Calculated properties

G0W0 from r²SCAN, plus r²SCAN's shift by spin-orbit coupling run on beta-K2SO4-type Ba2SiO4, structure from r2SCAN relaxation finished: calculated least direct gap = 7.47 eV